With GGA-PBEsol, we obtain for a (001) film of Rh3Ni4 (about 12 Å thick ({100} on the underlying cubic axes), with Ru for the outermost Rh) (remark: doubtful) a total magnetic moment per atom of 0.34 μB/atom.

Calculations on a (1 1 0)-oriented surface of cubic RhNiCuZn (space group F$\bar{4}$3m) (6.1 Å thin film) with r²SCAN yield a total magnetic moment per atom of 0.19 μB/atom.

Calculations on the (0001) surface of Fe3Al (space group P63/mmc) (10.3 Å film) with HSE yield a total magnetic moment per atom of 2.10 μB/atom.

Calculations on a (1 0 0)-oriented surface of tetragonal FePt$_{2}$Ni (space group I$\bar{4}$m2) (5.6 Å thin film) with r²SCAN yield a total magnetic moment per atom of 1.25 μB/atom.

Calculations on a film, in (010) orientation, of MnIr$_{5}$ (roughly 11 Å in thickness, outermost Ir sites occupied by Rh) with BEEF-vdW yield a total magnetic moment per atom of 0.37 μB/atom.

With rVV10, we obtain for a (0 0 1)-oriented surface of cubic CrAl$_{12}$ (space group Im$\bar{3}$) (3.7 Å thin film) (remark: doubtful) a total magnetic moment per atom of 0.26 μB/atom.

Calculations on a (100) film of Ir8Rh (about 8 Å thick ({110} on the underlying cubic axes), with Ni for the outermost Ir) with GGA-PBEsol yield a total magnetic moment per atom of 0.20 μB/atom.

Calculations on rhombohedral K$_{4}$CoP$_{2}$ (space group R$\bar{3}$m) with GGA-PBEsol yield a total magnetic moment per atom of 0.29 μB/atom.